- GeBi2STe3 in R3m: HSE06 (remark: doubtful: the step to a band edge, which was taken from another method's bands, may not hold here) calculated bandgap 0.0 eV